DFT results

formula	symmetry	case	functional	result
Zn2BeO3	Imm2	-	DFT-r2SCAN	shear modulus 65 GPa; modulus of elasticity 174 GPa
CsTlTi4V6O24	P21	-	r2SCAN+U	shear modulus 43 GPa; modulus of elasticity 108 GPa
Cu3GaS4	Pmn21	-	DFT-r2SCAN	transport spin polarization (negative if minority spins dominate) 0.00 %; minimum plasma energy ħω_p over all directions 2.46 eV; maximum plasma frequency over all directions 3.32 eV; resistivity × mean free path (ρλ) 18.2 10⁻¹⁶ Ω m²; resistivity times electron mean free path along the axis where the product is smallest 14.0 10⁻¹⁶ Ω m²; resistivity–mean free path product along the least favorable axis 26.1 10⁻¹⁶ Ω m²
CuAl2-type FeSn2(101)	-	-	DFT-r2SCAN	surface formation energy 0.75 J/m2
BaPtO3	P63cm	temperature: 300	Boltzmann equation in PET-MAD, on a structure that the potential relaxed and DFT didn't	relative coherence contribution to the lattice thermal conductivity at 300 K (BTE, machine-learned potential) 4.28 %; relative contribution of four-phonon processes to the scattering of heat-carrying modes at 300 K, from the Boltzmann transport equation with a machine-learned potential 4.2 %; cutoff MFP giving half of the total lattice thermal conductivity at 300 K by the BTE with a machine-learned force field 26.6 nm; κph(300 K) along a from Boltzmann transport with a machine-learned force field 2.26 W/m·K; κL along b at 300 K (BTE, MLIP) 2.26 W/m·K; lattice contribution to the c-axis thermal conductivity at 300 K from Boltzmann transport theory with a machine learning potential (MLP) 26.11 W/m·K
Li3Sn3S8	R-3m	-	r2SCAN+rVV10	maximum magnetic moment on an individual atom 0.12 Bohr magnetons; μ0M 0.04 T; Fermi-level spin polarization magnitude 86 %; energetic preference for ferromagnetism over the lowest-lying alternative ordering 5 meV per magnetic atom
V2B3	Cmcm	-	DFT-r2SCAN	r2SCAN electron-phonon resistivity at 300 K in the lowest-resistivity direction 10.66 μΩ-cm; ratio of the largest to the smallest principal resistivity calculated with r2SCAN 1.57; phonon-limited resistivity at 77 K from the Ziman formula (r2SCAN) 0.48 μΩ-cm; relative temperature coefficient of the electron-phonon resistivity, d(ln ρ)/dT, at 300 K 0.489 % per K; τ_Drude (300 K, r2SCAN) 17.8 fs; r2SCAN plasma frequency 4.60 eV
LiGe(116)	I41/amd	-	DFT-r2SCAN	surface formation energy 0.23 J/m2
Li2Ba3Fe4As6	Immm	-	DFT-r2SCAN	maximum magnetic moment on an individual atom 3.12 Bohr magnetons; μ0M 0.00 T; energetic preference for ferromagnetism over the lowest-lying alternative ordering -342 meV per magnetic atom
BiGaO4(311)	Cmmm	-	DFT-r2SCAN	surface formation energy 0.64 J/m2
LaBiO3	R-3	-	DFT-HSE06	ΔHf -2.29 eV/atom
Tl2Ag2TeS	P21/m	-	DFT-r2SCAN	volume 25.6 Å^3/atom